First-principles data

Cs2Ag2HfSe4 [C222] | DFT (PBEsol) | calculated band gap 1.83 eV
orthorhombic iridium chromium gallium oxide (Ir2CrGaO8) [No. 71] | SevenNet-0 (machine-learned potential) | bulk modulus K 183 GPa
tetragonal scandium gallium aluminum nitride (ScGaAlN3) [No. 107], +0.8% axial strain in the [001] direction | vdW-DF-C09 | atomic volume 9.9 Å³/atom
In4AlN5 [R3m] | GFN1-xTB (tight binding) | lowest optical phonon frequency at Γ (imaginary shown as negative) 43.08 1/cm